Crystal	System	Method	Remark	Result
amorphous mixed oxide of indium, gallium and zinc in the atomic proportions 1:2:1	O atom (bonded to 2 Ga and 1 Zn; 2.82 Å from the defect) at an O vacancy holding one H (charge +1; as H on metal; the missing O was bonded to 1 In, 1 Ga and 1 Zn; nearest metals Ga at 1.8 Å, Zn at 2.3 Å, In at 2.6 Å, Ga at 3.2 Å and Zn at 3.3 Å)	LAK on r2SCAN geometries	such values missed their lab check; a learned potential made the glass; the sign means little, as η is near 1	quadrupole coupling C_Q of ¹⁷O -3.77 MHz
amorphous indium-zinc oxide (2:1 In:Zn)	O atom (bonded to 3 In and 1 Zn; 3.07 Å from the defect) at an O vacancy holding one H (charge +1; as H on metal; the missing O was bonded to 1 In and 2 Zn; nearest metals Zn at 1.9 Å, In at 1.9 Å, Zn at 2.4 Å, In at 3.4 Å and In at 3.5 Å)	r2SCAN	such values missed their lab check; a learned potential made the glass	quadrupole coupling C_Q of ¹⁷O 3.28 MHz; field-gradient asymmetry η 0.58
amorphous gallium-zinc oxide (1:5 Ga:Zn)	O atom (bonded to 1 Ga and 2 Zn; 2.73 Å from the defect) at an O vacancy (charge 0; the missing O was bonded to 4 Zn; nearest metals Zn at 1.5 Å, Zn at 1.5 Å, Zn at 1.9 Å, Zn at 2.4 Å and Zn at 3.4 Å)	r2SCAN	such values missed their lab check; a learned potential made the glass	quadrupole coupling C_Q of ¹⁷O 3.62 MHz; field-gradient asymmetry η 0.23
amorphous indium-zinc oxide (5:1 In:Zn)	O atom (bonded to 4 In; 2.87 Å from the defect) at an O vacancy with one H 3.4 Å away (charge -1; as H on metal; the missing O was bonded to 3 In and 1 Zn; the metals nearest to the vacant site are In at 1.7 Å, In at 2.0 Å, In at 2.4 Å, In at 2.5 Å and Zn at 3.7 Å)	LAK on r2SCAN geometries	such values missed their lab check; a learned potential made the glass; the structure isn't a minimum in HSE06; it may ionize in a larger cell; metals trap two of the electrons, and in HSE06 such forms are almost never as stable as charge +1	quadrupole coupling C_Q of ¹⁷O -3.08 MHz
amorphous In-Ga oxide (In:Ga = 1:2)	O atom (bonded to 1 In and 2 Ga; 2.74 Å from the defect) at an O vacancy holding one H (charge -1; as H on metal; the missing O was bonded to 3 Ga; nearest metals Ga at 1.9 Å, Ga at 2.2 Å, Ga at 2.5 Å, Ga at 2.5 Å and Ga at 2.9 Å)	LAK on r2SCAN geometries	such values missed their lab check; a learned potential made the glass; metals trap two of the electrons, and in HSE06 such forms are almost never as stable as charge +1; includes a lasting rearrangement of the glass	quadrupole coupling C_Q of ¹⁷O 4.94 MHz
amorphous indium-gallium oxide (2:1 In:Ga)	O atom (bonded to 2 In and 2 Ga; 3.07 Å from the defect) at an O vacancy (charge 0; the missing O was bonded to 4 In; nearest metals In at 1.8 Å, In at 2.1 Å, In at 2.3 Å, In at 2.7 Å and Ga at 3.7 Å)	r2SCAN	such values missed their lab check; a learned potential made the glass	quadrupole coupling C_Q of ¹⁷O 3.19 MHz; field-gradient asymmetry η 0.84
amorphous indium-zinc oxide (1:2 In:Zn)	O atom (bonded to 1 In and 3 Zn; 3.76 Å from the defect) (the lower in coupling of 2 such) at an O vacancy (charge 0; the missing O was bonded to 1 In and 3 Zn; nearest metals Zn at 1.7 Å, In at 2.4 Å, Zn at 2.4 Å, Zn at 2.7 Å and Zn at 3.0 Å)	HSE06 on r2SCAN geometries	such values missed their lab check; a learned potential made the glass	quadrupole coupling C_Q of ¹⁷O 2.74 MHz
amorphous In-Ga-Zn oxide (In:Ga:Zn = 2:1:3)	O atom (bonded to 4 Zn; 2.26 Å from the defect) at interstitial H (charge +1; as a hydroxyl; nearest metals Zn at 2.2 Å, Zn at 2.4 Å, Zn at 2.4 Å, Zn at 2.5 Å and Zn at 3.2 Å)	HSE06 on r2SCAN geometries	such values missed their lab check; a learned potential made the glass; includes a lasting rearrangement of the glass	quadrupole coupling C_Q of ¹⁷O 3.22 MHz